First-principles data

BaPd3Sn2 (P6/mmm) by r²SCAN → Pd quadrupolar coupling constant CQ (absolute value) 53.0 MHz, Pd NQR frequency ν_NQR (highest line) 15.8 MHz, Vzz(Sn) -12.4 ×10²¹ V/m², ηQ(Sn) 0.00